[PBEsol on HSE06 geometries] carbon (Fd-3m), defect pair of a substitutional magnesium dopant and a substitutional nitrogen dopant, charge 0, spin 1/2, about Cs symmetry (remark: not a gapped ground state in this method): N↑ − N↓ summed over all C atoms = 0.93 electrons, N↑ − N↓ summed over all Mg atoms = 0.07 electrons, N↑ − N↓ summed over all N atoms = 0.00 electrons
[DD-PBE0 on HSE06 geometries] 4H-silicon carbide (P6₃mc), defect pair of carbon on the silicon site and fluorine on the carbon site, 4H polytype, charge +2, spin 1/2, on the hexagonal site of Si and the quasi-cubic site of C, about Cs symmetry: N↑ − N↓ summed over all C atoms = 0.67 electrons, N↑ − N↓ summed over all F atoms = 0.03 electrons, N↑ − N↓ summed over all Si atoms = 0.30 electrons
[DD-PBE0 on HSE06 geometries] HZO (Pc), defect pair of carbon on the oxygen site and magnesium on the hafnium site, polar orthorhombic phase, Hf and Zr in alternate (001) planes, charge +1, spin 1/2, on the O site with 2 Hf and 1 Zr at a mean 2.11 Å, about C1 symmetry (remark: this charge is never the stable one): N↑ − N↓ summed over all C atoms = 0.56 electrons, N↑ − N↓ summed over all Hf atoms = 0.06 electrons, N↑ − N↓ summed over all Mg atoms = 0.02 electrons, N↑ − N↓ summed over all O atoms = 0.30 electrons, N↑ − N↓ summed over all Zr atoms = 0.06 electrons
[r²SCAN on HSE06 geometries] monoclinic hafnia, defect pair of carbon on the oxygen site and scandium on the hafnium site, charge 0, spin 1/2, on the O site with 3 Hf at a mean 2.08 Å, about C1 symmetry: N↑ − N↓ summed over all C atoms = 0.64 electrons, N↑ − N↓ summed over all Hf atoms = 0.10 electrons, N↑ − N↓ summed over all O atoms = 0.25 electrons, N↑ − N↓ summed over all Sc atoms = 0.01 electrons